First-principles data

Ga3SeTe2, two-dimensional (2D) nanosheet by PBE -> E_mix (reference: GaTe and GaSe sheets of the same type) 8.609 meV/atom
ordered GaTe0.25Se0.75, two-dimensional (2D) nanosheet by SevenNet-0 (machine-learned potential) -> E_mix (reference: GaTe and GaSe sheets of the same type) 7.468 meV/atom
Ga6Se5Te, two-dimensional (2D) nanosheet by PET-OMat-S (machine-learned potential) -> E_mix (reference: GaTe and GaSe sheets of the same type) 5.735 meV/atom